Calculated properties

At the PBE level, NbB2 (I41/amd) shows a ΔE_f of -0.71 eV per atom. Experiment gives NbB2 (P6/mmm) a formation enthalpy of -59 kcal/mol (298 K). At the r2SCAN level, Fe4CsAs4 (Cmmm, no. 65) shows a ΔE_f of -0.22 eV per atom. According to r2SCAN+U, WVBa2O6 (Fm-3m, no. 225) has a ΔE_f of -2.84 eV per atom. At the r2SCAN+U+rVV10 level, CrNa2Cl4 (P2_1/c, no. 14) shows a ΔE_f of -1.77 eV per atom.